O vacancy with added F near the interface of orthorhombic Hf0.5Zr0.5O2(100) on amorphous SiO2, in o-Hf0.5Zr0.5O2, 0.3 Å away from interface 1 | HSE (remark: one site in one model; a metastable level; this method missed its lab check) | transition level above valence band of orthorhombic Hf0.5Zr0.5O2 (0/-1): 5.57 eV